Relaxed structures from a DFT study of a neutral C atom on Si's site in clean Si(001)-2×1, strained by +3.0% in its plane

They can include metastable forms, forms that only their symmetry keeps from distorting, and reference structures, such as a clean host or a free molecule. Many lattices were held, and may come from another functional. Learned potentials proposed many of the starting structures, and made any amorphous part.

A slab (1 C, 32 H and 223 Si atoms), relaxed in r2SCAN+rVV10 with the first 64 atoms held:
256
Lattice="15.836 0 0 0 15.836 0 0 0 30" pbc="T T F"
H 1.154 1.98 6
H 2.805 1.98 6
H 5.113 1.98 6
H 6.764 1.98 6
H 9.072 1.98 6
H 10.723 1.98 6
H 13.031 1.98 6
H 14.682 1.98 6
H 1.154 5.939 6
H 2.805 5.939 6
H 5.113 5.939 6
H 6.764 5.939 6
H 9.072 5.939 6
H 10.723 5.939 6
H 13.031 5.939 6
H 14.682 5.939 6
H 1.154 9.898 6
H 2.805 9.898 6
H 5.113 9.898 6
H 6.764 9.898 6
H 9.072 9.898 6
H 10.723 9.898 6
H 13.031 9.898 6
H 14.682 9.898 6
H 1.154 13.857 6
H 2.805 13.857 6
H 5.113 13.857 6
H 6.764 13.857 6
H 9.072 13.857 6
H 10.723 13.857 6
H 13.031 13.857 6
H 14.682 13.857 6
Si 0 1.98 6.942
Si 3.959 1.98 6.942
Si 7.918 1.98 6.942
Si 11.877 1.98 6.942
Si 0 5.939 6.942
Si 3.959 5.939 6.942
Si 7.918 5.939 6.942
Si 11.877 5.939 6.942
Si 0 9.898 6.942
Si 3.959 9.898 6.942
Si 7.918 9.898 6.942
Si 11.877 9.898 6.942
Si 0 13.857 6.942
Si 3.959 13.857 6.942
Si 7.918 13.857 6.942
Si 11.877 13.857 6.942
Si 0 0 8.273
Si 3.959 0 8.273
Si 7.918 0 8.273
Si 11.877 0 8.273
Si 0 3.959 8.273
Si 3.959 3.959 8.273
Si 7.918 3.959 8.273
Si 11.877 3.959 8.273
Si 0 7.918 8.273
Si 3.959 7.918 8.273
Si 7.918 7.918 8.273
Si 11.877 7.918 8.273
Si 0 11.877 8.273
Si 3.959 11.877 8.273
Si 7.918 11.877 8.273
Si 11.877 11.877 8.273
Si 5.94 -0.002 9.605
Si 9.899 -0.001 9.595
Si 13.857 0 9.604
Si 1.978 3.961 9.594
Si 5.939 3.96 9.603
Si 9.898 3.96 9.593
Si 13.856 3.962 9.602
Si 1.978 7.918 9.594
Si 5.939 7.918 9.603
Si 9.898 7.918 9.593
Si 13.857 7.919 9.601
Si 1.977 11.874 9.594
Si 5.939 11.875 9.603
Si 9.898 11.876 9.594
Si 13.857 11.876 9.603
Si 1.977 15.834 9.6
Si 1.974 1.984 10.918
Si 5.94 1.98 10.932
Si 9.9 1.981 10.916
Si 13.856 1.983 10.93
Si 1.976 5.942 10.918
Si 5.94 5.94 10.932
Si 9.899 5.94 10.916
Si 13.856 5.942 10.931
Si 1.977 9.895 10.919
Si 5.941 9.896 10.932
Si 9.9 9.897 10.916
Si 13.856 9.897 10.931
Si 1.976 13.848 10.922
Si 5.942 13.852 10.933
Si 9.903 13.853 10.918
Si 13.861 13.854 10.934
Si 3.948 1.981 12.245
Si 7.932 1.982 12.249
Si 3.95 5.943 12.247
Si 7.931 5.942 12.249
Si 3.95 9.895 12.247
Si 3.95 13.845 12.248
Si 0.001 1.991 12.255
Si 11.871 1.985 12.25
Si 0.004 5.945 12.254
Si 11.87 5.943 12.25
Si 0.004 9.893 12.254
Si 7.932 9.895 12.25
Si 11.871 9.895 12.251
Si 0.006 13.848 12.263
Si 7.933 13.849 12.251
Si 11.876 13.852 12.252
Si 0.01 0.007 13.573
Si 11.871 0.001 13.568
Si 0 3.975 13.588
Si 3.946 3.964 13.568
Si 7.94 3.964 13.575
Si 11.87 3.967 13.579
Si 0 7.919 13.589
Si 3.947 7.92 13.576
Si 7.934 7.919 13.58
Si 11.863 7.919 13.582
Si 0.007 11.861 13.594
Si 3.956 11.865 13.581
Si 7.944 11.869 13.581
Si 11.876 11.87 13.582
Si 3.937 15.83 13.559
Si 7.933 15.834 13.568
Si 5.928 15.827 14.845
Si 1.978 0.007 14.923
Si 13.858 0.008 14.872
Si 1.979 3.966 14.921
Si 5.942 3.964 14.86
Si 9.909 3.968 14.933
Si 13.844 3.986 14.903
Si 1.977 7.921 14.927
Si 5.94 7.918 14.876
Si 9.9 7.918 14.938
Si 13.841 7.918 14.899
Si 1.986 11.87 14.932
Si 5.955 11.856 14.881
Si 9.915 11.867 14.937
Si 13.852 11.854 14.906
Si 9.906 15.833 14.917
Si 5.924 1.971 16.145
Si 9.91 1.977 16.248
Si 13.865 1.99 16.189
Si 5.942 5.939 16.183
Si 13.82 5.965 16.249
Si 5.967 9.88 16.214
Si 13.836 9.871 16.248
Si 5.937 13.851 16.162
Si 13.866 13.861 16.179
Si 1.988 1.99 16.26
Si 1.976 5.943 16.259
Si 9.899 5.946 16.284
Si 1.99 9.893 16.275
Si 9.916 9.89 16.287
Si 1.974 13.86 16.253
Si 9.913 13.855 16.258
Si 4.012 2 17.542
Si 7.863 1.954 17.482
Si 11.928 1.99 17.547
Si 15.808 1.989 17.549
Si 4.001 5.938 17.537
Si 7.876 13.849 17.517
Si 3.999 13.866 17.523
Si 11.939 13.866 17.543
Si 7.878 5.941 17.551
Si 15.797 5.948 17.557
Si 4.018 9.889 17.562
Si 7.917 9.863 17.588
Si 11.892 9.863 17.645
Si 15.807 9.892 17.569
Si 15.796 13.864 17.551
Si 11.87 5.983 17.65
Si 4.03 0.01 18.842
Si 7.82 3.916 18.798
Si 7.866 15.83 18.825
Si 11.966 0.012 18.867
Si 15.804 0.01 18.875
Si 4.019 3.981 18.883
Si 11.913 3.957 18.904
Si 15.783 3.969 18.871
Si 4.054 7.898 18.875
Si 7.933 7.883 18.939
Si 15.825 7.914 18.896
Si 3.989 11.895 18.851
Si 7.844 11.879 18.855
Si 11.946 11.895 18.88
Si 15.762 11.883 18.876
Si 11.874 7.93 19.097
Si 9.905 0.018 20.007
Si 9.818 3.747 19.994
Si 9.888 12.051 20.004
Si 2.016 0.011 20.061
Si 1.977 3.975 20.078
Si 2.043 7.911 20.091
Si 1.955 11.893 20.067
Si 5.956 0.02 20.272
Si 13.891 0.022 20.332
Si 5.965 3.975 20.312
Si 13.864 3.961 20.317
Si 5.994 7.892 20.308
Si 5.908 11.918 20.282
Si 13.851 11.89 20.348
Si 9.825 7.645 20.392
Si 13.924 7.917 20.363
Si 1.994 9.91 21.348
Si 9.914 13.96 21.302
Si 9.858 1.871 21.358
Si 1.997 1.989 21.351
Si 2.111 5.939 21.396
Si 1.984 13.872 21.356
Si 9.713 5.495 21.465
Si 5.888 9.924 21.598
Si 5.942 1.981 21.65
Si 13.865 2.009 21.708
Si 6.321 5.938 21.7
Si 13.953 5.922 21.697
Si 13.902 9.899 21.724
Si 5.92 13.896 21.653
Si 13.862 13.88 21.709
Si 9.919 10.593 21.772
C 8.127 5.916 22.514
Si 8.997 7.672 22.731
Si 11.713 1.952 22.823
Si 7.923 9.813 22.819
Si 8.04 13.942 22.79
Si 11.721 13.994 22.84
Si 3.853 1.893 22.853
Si 0.159 2.1 22.891
Si 7.994 2.242 22.868
Si 0.234 5.83 22.9
Si 4.067 6.023 22.892
Si 11.864 6.022 22.901
Si 11.811 9.713 22.949
Si 3.842 9.822 22.859
Si 0.182 9.997 22.905
Si 0.143 13.781 22.893
Si 3.835 13.986 22.875
Si 8.944 0.205 23.525
Si 10.833 4.083 23.453
Si 1.036 0.02 23.591
Si 3.051 3.991 23.582
Si 1.086 7.912 23.602
Si 2.979 11.904 23.584
Si 8.769 11.824 23.698
Si 11.078 11.832 23.673
Si 8.47 4.466 23.882
Si 10.951 7.815 24.123
Si 3.263 0.028 24.235
Si 11.164 0.07 24.242
Si 3.321 7.913 24.184
Si 0.761 11.896 24.237
Si 0.827 3.96 24.254

A slab (1 C, 32 H and 223 Si atoms), relaxed in r2SCAN+rVV10 with the first 64 atoms held:
256
Lattice="15.836 0 0 0 15.836 0 0 0 30" pbc="T T F"
H 1.154 1.98 6
H 2.805 1.98 6
H 5.113 1.98 6
H 6.764 1.98 6
H 9.072 1.98 6
H 10.723 1.98 6
H 13.031 1.98 6
H 14.682 1.98 6
H 1.154 5.939 6
H 2.805 5.939 6
H 5.113 5.939 6
H 6.764 5.939 6
H 9.072 5.939 6
H 10.723 5.939 6
H 13.031 5.939 6
H 14.682 5.939 6
H 1.154 9.898 6
H 2.805 9.898 6
H 5.113 9.898 6
H 6.764 9.898 6
H 9.072 9.898 6
H 10.723 9.898 6
H 13.031 9.898 6
H 14.682 9.898 6
H 1.154 13.857 6
H 2.805 13.857 6
H 5.113 13.857 6
H 6.764 13.857 6
H 9.072 13.857 6
H 10.723 13.857 6
H 13.031 13.857 6
H 14.682 13.857 6
Si 0 1.98 6.942
Si 3.959 1.98 6.942
Si 7.918 1.98 6.942
Si 11.877 1.98 6.942
Si 0 5.939 6.942
Si 3.959 5.939 6.942
Si 7.918 5.939 6.942
Si 11.877 5.939 6.942
Si 0 9.898 6.942
Si 3.959 9.898 6.942
Si 7.918 9.898 6.942
Si 11.877 9.898 6.942
Si 0 13.857 6.942
Si 3.959 13.857 6.942
Si 7.918 13.857 6.942
Si 11.877 13.857 6.942
Si 0 0 8.273
Si 3.959 0 8.273
Si 7.918 0 8.273
Si 11.877 0 8.273
Si 0 3.959 8.273
Si 3.959 3.959 8.273
Si 7.918 3.959 8.273
Si 11.877 3.959 8.273
Si 0 7.918 8.273
Si 3.959 7.918 8.273
Si 7.918 7.918 8.273
Si 11.877 7.918 8.273
Si 0 11.877 8.273
Si 3.959 11.877 8.273
Si 7.918 11.877 8.273
Si 11.877 11.877 8.273
Si 1.978 0 9.595
Si 5.939 -0.001 9.602
Si 9.899 0 9.594
Si 13.857 0 9.603
Si 1.978 3.959 9.595
Si 5.939 3.958 9.603
Si 9.898 3.958 9.594
Si 13.857 3.958 9.603
Si 1.978 7.918 9.595
Si 5.939 7.918 9.603
Si 9.898 7.917 9.594
Si 13.857 7.917 9.602
Si 1.978 11.877 9.595
Si 5.938 11.877 9.603
Si 9.898 11.877 9.594
Si 13.857 11.877 9.603
Si 1.976 1.979 10.918
Si 5.938 1.978 10.931
Si 9.899 1.979 10.917
Si 13.857 1.979 10.931
Si 1.977 5.938 10.919
Si 5.939 5.937 10.931
Si 9.9 5.938 10.917
Si 13.858 5.937 10.932
Si 1.976 9.897 10.918
Si 5.938 9.898 10.931
Si 9.899 9.897 10.916
Si 13.857 9.897 10.929
Si 1.975 13.857 10.919
Si 5.938 13.857 10.932
Si 9.9 13.857 10.917
Si 13.86 13.857 10.932
Si 3.948 1.978 12.248
Si 7.928 1.977 12.249
Si 11.871 1.98 12.25
Si 3.949 5.936 12.249
Si 7.929 5.937 12.249
Si 3.948 9.897 12.248
Si 7.928 9.897 12.248
Si 11.871 9.897 12.249
Si 3.946 13.857 12.247
Si 7.929 13.857 12.249
Si 11.874 13.857 12.25
Si 0.005 1.979 12.254
Si 0.006 5.936 12.255
Si 11.871 5.937 12.251
Si 0.004 9.896 12.254
Si 0.006 13.857 12.261
Si 0.003 0.004 13.588
Si 3.939 -0.001 13.574
Si 7.929 -0.001 13.577
Si 11.866 0.001 13.576
Si 0.011 3.956 13.584
Si 3.949 3.956 13.575
Si 7.937 3.956 13.574
Si 11.873 3.958 13.578
Si 0.003 7.917 13.582
Si 3.943 7.917 13.572
Si 7.93 7.917 13.573
Si 11.865 7.918 13.575
Si 0.006 11.872 13.586
Si 3.943 11.878 13.571
Si 7.935 11.877 13.573
Si 11.873 11.877 13.575
Si 1.975 0.003 14.936
Si 5.93 -0.001 14.868
Si 13.845 0.005 14.892
Si 1.983 3.955 14.931
Si 5.945 3.955 14.869
Si 9.907 3.955 14.928
Si 13.858 3.957 14.889
Si 1.976 7.916 14.927
Si 5.935 7.918 14.867
Si 9.898 7.918 14.925
Si 13.848 7.915 14.886
Si 1.979 11.872 14.932
Si 5.937 11.879 14.862
Si 9.908 11.879 14.924
Si 13.852 11.873 14.893
Si 9.9 15.833 14.928
Si 5.939 1.976 16.184
Si 13.85 1.984 16.217
Si 5.942 5.937 16.176
Si 13.854 5.937 16.204
Si 5.934 9.902 16.173
Si 13.85 9.889 16.211
Si 5.93 13.855 16.177
Si 13.842 13.858 16.206
Si 1.986 1.983 16.28
Si 9.907 1.974 16.266
Si 1.981 5.937 16.263
Si 9.905 5.937 16.261
Si 1.984 9.89 16.272
Si 9.905 9.901 16.259
Si 1.963 13.854 16.265
Si 9.899 13.854 16.267
Si 7.883 1.963 17.536
Si 4.007 5.937 17.54
Si 7.882 5.939 17.536
Si 7.876 9.918 17.52
Si 3.987 13.849 17.534
Si 7.87 13.854 17.535
Si 4.015 1.988 17.567
Si 11.907 1.982 17.59
Si 15.8 1.979 17.567
Si 11.913 5.935 17.571
Si 15.801 5.939 17.557
Si 4.011 9.889 17.556
Si 11.906 9.889 17.579
Si 15.8 9.892 17.561
Si 11.906 13.857 17.579
Si 15.781 13.858 17.565
Si 7.858 3.944 18.842
Si 7.885 7.942 18.829
Si 11.927 0 18.92
Si 15.784 0 18.898
Si 4.023 3.983 18.894
Si 11.908 3.971 18.917
Si 15.78 3.964 18.883
Si 4.061 7.899 18.876
Si 11.944 7.902 18.91
Si 15.824 7.912 18.89
Si 3.977 11.878 18.868
Si 7.828 11.883 18.862
Si 11.893 11.872 18.905
Si 15.744 11.872 18.883
Si 4.02 15.822 18.859
Si 7.873 15.822 18.866
Si 9.842 3.949 20.104
Si 1.977 3.974 20.086
Si 2.044 7.914 20.084
Si 9.883 7.969 20.081
Si 1.936 11.877 20.074
Si 9.837 11.891 20.088
Si 2.001 15.83 20.076
Si 9.883 15.799 20.115
Si 5.979 3.98 20.323
Si 13.855 3.959 20.329
Si 6.013 7.915 20.306
Si 13.902 7.917 20.331
Si 5.896 11.884 20.303
Si 13.82 11.863 20.345
Si 5.946 15.803 20.29
Si 13.865 0.003 20.366
Si 9.837 5.967 21.345
Si 1.983 1.981 21.353
Si 9.863 1.958 21.376
Si 2.095 5.943 21.391
Si 1.981 9.899 21.361
Si 9.849 9.927 21.366
Si 9.855 13.836 21.402
Si 1.966 13.854 21.367
Si 5.9 1.953 21.622
Si 13.846 2.004 21.734
Si 13.909 5.936 21.686
Si 6.301 5.96 21.701
Si 5.917 9.902 21.652
Si 13.849 9.88 21.725
Si 5.927 13.845 21.699
Si 13.844 13.84 21.725
C 8.159 5.976 22.541
Si 7.95 2.046 22.825
Si 11.766 5.984 22.809
Si 3.831 1.876 22.856
Si 11.699 2 22.902
Si 0.148 2.089 22.89
Si 0.202 5.846 22.885
Si 4.041 6.045 22.899
Si 3.837 9.804 22.872
Si 11.702 9.786 22.873
Si 7.979 9.89 22.86
Si 0.144 9.982 22.904
Si 0.126 13.745 22.907
Si 8.007 13.705 22.931
Si 3.82 13.948 22.879
Si 11.723 13.908 22.901
Si 8.847 4.257 23.118
Si 8.84 7.687 23.184
Si 8.889 15.814 23.549
Si 3.053 3.992 23.567
Si 1.071 7.916 23.602
Si 10.805 11.84 23.581
Si 2.954 11.871 23.597
Si 1.007 15.831 23.589
Si 11.017 4.048 23.877
Si 11.104 0.027 24.125
Si 10.991 7.835 24.07
Si 3.23 0.001 24.214
Si 0.832 3.968 24.212
Si 3.306 7.916 24.23
Si 8.583 11.774 24.272
Si 0.735 11.864 24.26

A slab (1 C, 32 H and 223 Si atoms), relaxed in r2SCAN+rVV10 with the first 64 atoms held:
256
Lattice="15.836 0 0 0 15.836 0 0 0 30" pbc="T T F"
H 1.154 1.98 6
H 2.805 1.98 6
H 5.113 1.98 6
H 6.764 1.98 6
H 9.072 1.98 6
H 10.723 1.98 6
H 13.031 1.98 6
H 14.682 1.98 6
H 1.154 5.939 6
H 2.805 5.939 6
H 5.113 5.939 6
H 6.764 5.939 6
H 9.072 5.939 6
H 10.723 5.939 6
H 13.031 5.939 6
H 14.682 5.939 6
H 1.154 9.898 6
H 2.805 9.898 6
H 5.113 9.898 6
H 6.764 9.898 6
H 9.072 9.898 6
H 10.723 9.898 6
H 13.031 9.898 6
H 14.682 9.898 6
H 1.154 13.857 6
H 2.805 13.857 6
H 5.113 13.857 6
H 6.764 13.857 6
H 9.072 13.857 6
H 10.723 13.857 6
H 13.031 13.857 6
H 14.682 13.857 6
Si 0 1.98 6.942
Si 3.959 1.98 6.942
Si 7.918 1.98 6.942
Si 11.877 1.98 6.942
Si 0 5.939 6.942
Si 3.959 5.939 6.942
Si 7.918 5.939 6.942
Si 11.877 5.939 6.942
Si 0 9.898 6.942
Si 3.959 9.898 6.942
Si 7.918 9.898 6.942
Si 11.877 9.898 6.942
Si 0 13.857 6.942
Si 3.959 13.857 6.942
Si 7.918 13.857 6.942
Si 11.877 13.857 6.942
Si 0 0 8.273
Si 3.959 0 8.273
Si 7.918 0 8.273
Si 11.877 0 8.273
Si 0 3.959 8.273
Si 3.959 3.959 8.273
Si 7.918 3.959 8.273
Si 11.877 3.959 8.273
Si 0 7.918 8.273
Si 3.959 7.918 8.273
Si 7.918 7.918 8.273
Si 11.877 7.918 8.273
Si 0 11.877 8.273
Si 3.959 11.877 8.273
Si 7.918 11.877 8.273
Si 11.877 11.877 8.273
Si 1.98 0 9.594
Si 5.938 -0.001 9.604
Si 9.898 0 9.595
Si 1.979 3.959 9.594
Si 5.938 3.958 9.603
Si 9.897 3.959 9.594
Si 13.857 3.958 9.603
Si 1.98 7.917 9.594
Si 5.939 7.917 9.603
Si 9.898 7.917 9.594
Si 13.857 7.917 9.603
Si 1.979 11.877 9.594
Si 5.938 11.878 9.604
Si 9.897 11.877 9.594
Si 13.857 11.88 9.605
Si 13.857 15.833 9.605
Si 1.979 1.979 10.917
Si 5.939 1.978 10.932
Si 9.898 1.979 10.917
Si 13.857 1.977 10.931
Si 1.979 5.938 10.917
Si 5.938 5.937 10.932
Si 9.898 5.937 10.917
Si 13.857 5.937 10.932
Si 1.979 9.897 10.915
Si 5.938 9.897 10.931
Si 9.898 9.897 10.916
Si 13.857 9.899 10.929
Si 1.98 13.856 10.918
Si 5.937 13.857 10.935
Si 9.896 13.856 10.919
Si 13.857 13.856 10.942
Si 3.949 1.979 12.25
Si 11.869 1.979 12.249
Si 0.009 9.897 12.248
Si 3.949 9.896 12.249
Si 7.927 9.896 12.249
Si 11.869 9.897 12.247
Si 0.009 1.977 12.25
Si 7.927 1.978 12.251
Si 0.01 5.936 12.252
Si 3.95 5.936 12.25
Si 7.927 5.936 12.251
Si 11.869 5.936 12.251
Si 0.015 13.856 12.26
Si 3.948 13.856 12.254
Si 7.925 13.856 12.255
Si 11.862 13.857 12.259
Si 0.015 0.003 13.585
Si 3.943 0.002 13.579
Si 7.927 0 13.581
Si 11.858 0.006 13.582
Si 0.015 3.955 13.577
Si 3.95 3.957 13.578
Si 7.934 3.957 13.578
Si 11.872 3.955 13.577
Si 0.009 7.919 13.574
Si 3.942 7.917 13.574
Si 7.927 7.917 13.575
Si 11.865 7.918 13.572
Si 0.018 11.87 13.582
Si 3.947 11.874 13.577
Si 7.929 11.873 13.578
Si 11.862 11.871 13.581
Si 1.983 0.008 14.944
Si 5.933 0.003 14.877
Si 9.891 0.007 14.942
Si 13.853 -0.001 14.876
Si 1.983 3.956 14.93
Si 5.943 3.956 14.878
Si 9.905 3.955 14.927
Si 13.864 3.955 14.88
Si 1.975 7.918 14.927
Si 5.932 7.916 14.872
Si 9.898 7.918 14.923
Si 13.854 7.919 14.874
Si 1.988 11.866 14.94
Si 5.938 11.87 14.877
Si 9.893 11.866 14.937
Si 13.858 11.876 14.874
Si 5.94 1.979 16.198
Si 13.864 1.973 16.194
Si 5.939 5.939 16.185
Si 13.862 5.939 16.189
Si 5.931 9.89 16.194
Si 13.853 9.899 16.187
Si 5.934 13.855 16.18
Si 13.852 13.855 16.188
Si 1.997 1.992 16.291
Si 9.89 1.991 16.286
Si 1.975 5.938 16.258
Si 9.909 5.938 16.253
Si 1.99 9.882 16.284
Si 9.884 9.882 16.28
Si 1.973 13.853 16.268
Si 9.902 13.852 16.264
Si 3.992 5.939 17.54
Si 7.891 5.94 17.531
Si 11.925 5.941 17.55
Si 3.995 13.854 17.544
Si 7.877 13.854 17.533
Si 4.026 1.999 17.59
Si 7.861 1.996 17.582
Si 11.925 1.973 17.556
Si 15.801 1.974 17.564
Si 15.799 5.941 17.556
Si 4.015 9.873 17.586
Si 7.853 9.872 17.572
Si 11.914 9.903 17.552
Si 15.793 9.9 17.55
Si 11.92 13.849 17.56
Si 15.785 13.855 17.554
Si 4.032 4.006 18.911
Si 7.832 4.004 18.897
Si 11.926 3.957 18.867
Si 15.778 3.958 18.879
Si 4.047 7.872 18.916
Si 7.858 7.874 18.902
Si 11.944 7.927 18.868
Si 15.8 7.927 18.875
Si 3.989 11.878 18.873
Si 7.843 11.876 18.852
Si 11.911 11.872 18.897
Si 15.75 11.876 18.879
Si 4.022 15.827 18.874
Si 7.885 15.825 18.866
Si 11.948 15.828 18.885
Si 15.797 15.827 18.89
Si 1.978 3.943 20.074
Si 9.883 3.945 20.051
Si 9.915 7.939 20.066
Si 1.998 7.954 20.084
Si 1.942 11.89 20.07
Si 9.855 11.878 20.074
Si 1.999 15.789 20.097
Si 9.917 15.806 20.085
Si 5.963 0.008 20.286
Si 13.844 3.961 20.318
Si 13.875 7.944 20.306
Si 5.922 11.848 20.282
Si 13.875 15.825 20.338
Si 5.937 4.218 20.416
Si 5.965 7.679 20.415
Si 13.833 11.866 20.351
Si 2.031 1.959 21.347
Si 9.898 1.973 21.338
Si 2.109 5.933 21.32
Si 9.841 5.93 21.305
Si 1.994 9.929 21.352
Si 9.862 9.903 21.36
Si 1.983 13.831 21.39
Si 9.889 13.839 21.381
C 5.964 5.955 21.525
Si 5.934 2.04 21.615
Si 5.953 9.838 21.636
Si 13.842 1.987 21.699
Si 13.838 5.965 21.652
Si 13.866 9.88 21.738
Si 5.95 13.841 21.675
Si 13.863 13.848 21.726
Si 7.718 5.944 22.531
Si 4.204 5.996 22.557
Si 3.888 1.881 22.836
Si 0.152 1.959 22.849
Si 7.997 1.968 22.797
Si 0.154 6.001 22.8
Si 11.699 6.056 22.838
Si 3.884 9.855 22.822
Si 11.71 1.894 22.888
Si 11.705 9.805 22.886
Si 0.177 10.011 22.925
Si 7.995 10.046 22.869
Si 0.135 13.723 22.932
Si 8.03 13.729 22.9
Si 3.862 13.921 22.876
Si 11.745 13.928 22.904
Si 1.187 4.018 23.378
Si 8.756 7.921 23.388
Si 1.234 7.973 23.419
Si 1.114 15.756 23.518
Si 3.456 4.025 23.643
Si 10.903 4.002 23.568
Si 2.97 11.876 23.582
Si 10.828 11.873 23.583
Si 8.93 15.779 23.563
Si 8.593 4.044 23.692
Si 3.488 7.837 23.99
Si 10.962 7.897 24.15
Si 3.32 15.827 24.205
Si 11.143 15.829 24.235
Si 0.746 11.867 24.326
Si 8.598 11.87 24.296
